Computed values

Crystal	Symmetry	System	Theory	Energy relative to the unstrained cell [meV/atom]	Mean in-plane stress, positive in tension [GPa]
ordered In0.25Al0.75N	#38	ε_biax = -1.5% in the (001) plane	PET-OMAD-S (machine-learned potential)	3.850	-3.561